DFT results

According to r2SCAN, Mg2ZnMoN4 in I-42m has a dominant Raman mode frequency of 866 cm^-1, a strongest Raman peak area as % of total spectral area of 66, a Raman scattering efficiency of the most intense mode of 840 ×10⁻⁹ per cm per sr, a total Raman scattering efficiency of 1300 ×10⁻⁹ per cm per sr and a mean ε∞ of 5.65.
At the r2SCAN level, orthorhombic LaYO3 shows a dominant Raman mode frequency of 362 cm^-1, a strongest Raman peak area as % of total spectral area of 15, a Raman scattering efficiency of the most intense mode of 71 ×10⁻⁹ per cm per sr, a total Raman scattering efficiency of 480 ×10⁻⁹ per cm per sr and a mean ε∞ of 4.25.
At the r2SCAN level, K3ErV2O8 in P-3m1 shows a dominant Raman mode frequency of 911 cm^-1, a strongest Raman peak area as % of total spectral area of 28, a Raman scattering efficiency of the most intense mode of 150 ×10⁻⁹ per cm per sr, a total Raman scattering efficiency of 520 ×10⁻⁹ per cm per sr and a mean ε∞ of 3.16.
According to r2SCAN+rVV10 and r2SCAN, K2SiP2 in Ibam has a dominant Raman mode frequency of 164 cm^-1, a strongest Raman peak area as % of total spectral area of 32, a Raman scattering efficiency of the most intense mode of 430 ×10⁻⁹ per cm per sr, a total Raman scattering efficiency of 1400 ×10⁻⁹ per cm per sr and a mean ε∞ of 5.03.
At the r2SCAN level, KTbP4O12 in P2_1 shows a dominant Raman mode frequency of 1183 cm^-1, a strongest Raman peak area as % of total spectral area of 22, a Raman scattering efficiency of the most intense mode of 40 ×10⁻⁹ per cm per sr, a total Raman scattering efficiency of 190 ×10⁻⁹ per cm per sr and a mean ε∞ of 2.59.
According to r2SCAN, Zr2TiPt4Sb4 in I-42m has a dominant Raman mode frequency of 214 cm^-1, a strongest Raman peak area as % of total spectral area of 21, a Raman scattering efficiency of the most intense mode of 1500 ×10⁻⁹ per cm per sr, a total Raman scattering efficiency of 7100 ×10⁻⁹ per cm per sr and a mean ε∞ of 16.65.
According to r2SCAN+rVV10 and r2SCAN, Au3NbTe4 in P-43m has a dominant Raman mode frequency of 157 cm^-1, a strongest Raman peak area as % of total spectral area of 57, a Raman scattering efficiency of the most intense mode of 14000 ×10⁻⁹ per cm per sr, a total Raman scattering efficiency of 24000 ×10⁻⁹ per cm per sr and a mean ε∞ of 10.20.
According to r2SCAN+rVV10 and r2SCAN, Ba2YGaS5 in Cmc2_1 has a dominant Raman mode frequency of 379 cm^-1, a strongest Raman peak area as % of total spectral area of 15, a Raman scattering efficiency of the most intense mode of 180 ×10⁻⁹ per cm per sr, a total Raman scattering efficiency of 1200 ×10⁻⁹ per cm per sr and a mean ε∞ of 5.12.
At the r2SCAN level, BaAg2SiS4 in I222 shows a dominant Raman mode frequency of 392 cm^-1, a strongest Raman peak area as % of total spectral area of 32, a Raman scattering efficiency of the most intense mode of 600 ×10⁻⁹ per cm per sr, a total Raman scattering efficiency of 1900 ×10⁻⁹ per cm per sr and a mean ε∞ of 5.62.
According to r2SCAN, BaZnSnF6 in P3 has a dominant Raman mode frequency of 61 cm^-1, a strongest Raman peak area as % of total spectral area of 33, a Raman scattering efficiency of the most intense mode of 35 ×10⁻⁹ per cm per sr, a total Raman scattering efficiency of 110 ×10⁻⁹ per cm per sr and a mean ε∞ of 2.81.
At the r2SCAN+rVV10 and r2SCAN level, ScSiSe3 in R-3 shows a dominant Raman mode frequency of 158 cm^-1, a strongest Raman peak area as % of total spectral area of 31, a Raman scattering efficiency of the most intense mode of 1700 ×10⁻⁹ per cm per sr, a total Raman scattering efficiency of 5300 ×10⁻⁹ per cm per sr and a mean ε∞ of 7.19.
According to r2SCAN, RbLu(SO4)2 in P2/c has a dominant Raman mode frequency of 1004 cm^-1, a strongest Raman peak area as % of total spectral area of 26, a Raman scattering efficiency of the most intense mode of 54 ×10⁻⁹ per cm per sr, a total Raman scattering efficiency of 200 ×10⁻⁹ per cm per sr and a mean ε∞ of 2.57.
According to r2SCAN+rVV10 and r2SCAN, BiIn3S4 in Cc has a dominant Raman mode frequency of 143 cm^-1, a strongest Raman peak area as % of total spectral area of 12, a Raman scattering efficiency of the most intense mode of 6400 ×10⁻⁹ per cm per sr, a total Raman scattering efficiency of 54000 ×10⁻⁹ per cm per sr and a mean ε∞ of 9.55.
At the r2SCAN+rVV10 and r2SCAN level, InAlS3 in Cmc2_1 shows a dominant Raman mode frequency of 325 cm^-1, a strongest Raman peak area as % of total spectral area of 32, a Raman scattering efficiency of the most intense mode of 1400 ×10⁻⁹ per cm per sr, a total Raman scattering efficiency of 4300 ×10⁻⁹ per cm per sr and a mean ε∞ of 5.99.
According to r2SCAN+rVV10 and r2SCAN, C5H9LuN2O8 in C222_1 has a dominant Raman mode frequency of 79 cm^-1, a strongest Raman peak area as % of total spectral area of 9, a Raman scattering efficiency of the most intense mode of 54 ×10⁻⁹ per cm per sr, a total Raman scattering efficiency of 620 ×10⁻⁹ per cm per sr and a mean ε∞ of 2.53.
According to r2SCAN, ZnAl2Se2S2 in C2 has a dominant Raman mode frequency of 146 cm^-1, a strongest Raman peak area as % of total spectral area of 37, a Raman scattering efficiency of the most intense mode of 440 ×10⁻⁹ per cm per sr, a total Raman scattering efficiency of 1200 ×10⁻⁹ per cm per sr and a mean ε∞ of 5.18.
According to r2SCAN, Y4Al4O11 in Pm has a dominant Raman mode frequency of 142 cm^-1, a strongest Raman peak area as % of total spectral area of 16, a Raman scattering efficiency of the most intense mode of 360 ×10⁻⁹ per cm per sr, a total Raman scattering efficiency of 2300 ×10⁻⁹ per cm per sr and a mean ε∞ of 4.65.
At the r2SCAN level, La3AgSnS7 in P6_3 shows a dominant Raman mode frequency of 340 cm^-1, a strongest Raman peak area as % of total spectral area of 41, a Raman scattering efficiency of the most intense mode of 1900 ×10⁻⁹ per cm per sr, a total Raman scattering efficiency of 4600 ×10⁻⁹ per cm per sr and a mean ε∞ of 6.81.
At the r2SCAN level, NaHSeO4 in P2_1/c shows a dominant Raman mode frequency of 854 cm^-1, a strongest Raman peak area as % of total spectral area of 25, a Raman scattering efficiency of the most intense mode of 110 ×10⁻⁹ per cm per sr, a total Raman scattering efficiency of 430 ×10⁻⁹ per cm per sr and a mean ε∞ of 2.39.
According to r2SCAN, wurtzite-derived Zn3MoN4 has a dominant Raman mode frequency of 848 cm^-1, a strongest Raman peak area as % of total spectral area of 73, a Raman scattering efficiency of the most intense mode of 2700 ×10⁻⁹ per cm per sr, a total Raman scattering efficiency of 3600 ×10⁻⁹ per cm per sr and a mean ε∞ of 7.04.
At the r2SCAN level, Bi2Al4O9 in Pbam shows a dominant Raman mode frequency of 106 cm^-1, a strongest Raman peak area as % of total spectral area of 28, a Raman scattering efficiency of the most intense mode of 290 ×10⁻⁹ per cm per sr, a total Raman scattering efficiency of 1000 ×10⁻⁹ per cm per sr and a mean ε∞ of 3.95.
At the r2SCAN level, beta-Ca2SiO4 in P2_1/c shows a dominant Raman mode frequency of 855 cm^-1, a strongest Raman peak area as % of total spectral area of 18, a Raman scattering efficiency of the most intense mode of 20 ×10⁻⁹ per cm per sr, a total Raman scattering efficiency of 110 ×10⁻⁹ per cm per sr and a mean ε∞ of 3.10.
At the r2SCAN level, ordered AgGaTe0.5S1.5 in C2 shows a dominant Raman mode frequency of 285 cm^-1, a strongest Raman peak area as % of total spectral area of 27, a Raman scattering efficiency of the most intense mode of 1700 ×10⁻⁹ per cm per sr, a total Raman scattering efficiency of 6400 ×10⁻⁹ per cm per sr and a mean ε∞ of 7.09.
At the r2SCAN level, Zn2VN3 in Cmc2_1 shows a dominant Raman mode frequency of 835 cm^-1, a strongest Raman peak area as % of total spectral area of 46, a Raman scattering efficiency of the most intense mode of 2500 ×10⁻⁹ per cm per sr, a total Raman scattering efficiency of 5500 ×10⁻⁹ per cm per sr and a mean ε∞ of 8.07.
At the r2SCAN+rVV10 and r2SCAN level, HgCd2S3 in Cmc2_1 shows a dominant Raman mode frequency of 209 cm^-1, a strongest Raman peak area as % of total spectral area of 25, a Raman scattering efficiency of the most intense mode of 200 ×10⁻⁹ per cm per sr, a total Raman scattering efficiency of 790 ×10⁻⁹ per cm per sr and a mean ε∞ of 6.33.
At the r2SCAN+rVV10 and r2SCAN level, InPSe3S in P1 shows a dominant Raman mode frequency of 170 cm^-1, a strongest Raman peak area as % of total spectral area of 27, a Raman scattering efficiency of the most intense mode of 3600 ×10⁻⁹ per cm per sr, a total Raman scattering efficiency of 13000 ×10⁻⁹ per cm per sr and a mean ε∞ of 6.32.
At the r2SCAN level, RbLaSi(CN2)4 in I-4 shows a dominant Raman mode frequency of 2192 cm^-1, a strongest Raman peak area as % of total spectral area of 18, a Raman scattering efficiency of the most intense mode of 160 ×10⁻⁹ per cm per sr, a total Raman scattering efficiency of 900 ×10⁻⁹ per cm per sr and a mean ε∞ of 3.07.
At the r2SCAN level, ordered LiTa0.25Nb0.75O3 in R3 shows a dominant Raman mode frequency of 619 cm^-1, a strongest Raman peak area as % of total spectral area of 18, a Raman scattering efficiency of the most intense mode of 870 ×10⁻⁹ per cm per sr, a total Raman scattering efficiency of 4900 ×10⁻⁹ per cm per sr and a mean ε∞ of 4.86.
At the r2SCAN+rVV10 and r2SCAN level, Al5Sb3Te3 in Pmm2 shows a dominant Raman mode frequency of 80 cm^-1, a strongest Raman peak area as % of total spectral area of 52, a Raman scattering efficiency of the most intense mode of 4500 ×10⁻⁹ per cm per sr, a total Raman scattering efficiency of 8500 ×10⁻⁹ per cm per sr and a mean ε∞ of 8.49.
According to r2SCAN, ScNbPt2Sn2 in Pmn2_1 has a dominant Raman mode frequency of 242 cm^-1, a strongest Raman peak area as % of total spectral area of 15, a Raman scattering efficiency of the most intense mode of 3000 ×10⁻⁹ per cm per sr, a total Raman scattering efficiency of 20000 ×10⁻⁹ per cm per sr and a mean ε∞ of 17.53.
According to r2SCAN, YWN3 in C2/c has a dominant Raman mode frequency of 994 cm^-1, a strongest Raman peak area as % of total spectral area of 35, a Raman scattering efficiency of the most intense mode of 1600 ×10⁻⁹ per cm per sr, a total Raman scattering efficiency of 4600 ×10⁻⁹ per cm per sr and a mean ε∞ of 6.47.
At the r2SCAN level, GaNbO4 in Pnc2 shows a dominant Raman mode frequency of 451 cm^-1, a strongest Raman peak area as % of total spectral area of 25, a Raman scattering efficiency of the most intense mode of 290 ×10⁻⁹ per cm per sr, a total Raman scattering efficiency of 1200 ×10⁻⁹ per cm per sr and a mean ε∞ of 5.06.